Crystal  Space group  Functional  Remark  Maximum zone-center phonon frequency (no LO-TO splitting) [cm⁻¹]
MgZn3O4  Cmmm  DFT (PBEsol)  without LO-TO splitting  521
MnNiPdO6  P312  r2SCAN+rVV10  without LO-TO splitting  623